orthorhombic LiN [Immm]
functional: r2SCAN
highest zone-centre vibrational wavenumber excluding the longitudinal-optical (LO) shift: 1505 cm-1
lowest optical phonon frequency: 321 cm-1
RMS phonon frequency: 559 cm-1

monoclinic NbYO₄
functional: r2SCAN
highest zone-centre vibrational wavenumber excluding the longitudinal-optical (LO) shift: 811 cm-1
Raman shift of the strongest line from 120 to 400 cm⁻¹: 325 cm-1
scattering efficiency S of the strongest band at Raman shifts from 120 to 400 cm⁻¹: 264.1 10⁻⁹ per cm and steradian
combined scattering efficiency of all Raman peaks from 120 to 400 cm⁻¹ (longitudinal optical phonons omitted): 749.5 10⁻⁹ per cm and steradian
fraction of the full spectrum's integrated Raman intensity due to the strongest line from 120 to 400 cm⁻¹: 21 %
experiment: highest zone-centre phonon 832 cm⁻¹ (M fergusonite (monoclinic), Raman-active modes only, Raman spectroscopy)

Ca2NiH6 [I4/mmm]
functional: r2SCAN
highest zone-centre vibrational wavenumber excluding the longitudinal-optical (LO) shift: 1814 cm-1
lowest optical phonon frequency: 154 cm-1
vibrational frequency of H with all other atoms fixed: 1059 cm-1

orthorhombic LiKO [Cmce]
functional: r2SCAN
highest zone-centre vibrational wavenumber excluding the longitudinal-optical (LO) shift: 677 cm-1
Raman shift of the most intense peak: 172 cm-1
absolute Raman efficiency of the dominant line at wavenumbers greater than 50 cm⁻¹: 17.1 10⁻⁹ per cm and steradian
total Raman scattering efficiency above 50 cm⁻¹ (excluding LO modes): 37.2 10⁻⁹ per cm and steradian
Raman peak area ratio A_strongest/A_total for non-LO modes above 50 cm⁻¹: 46 %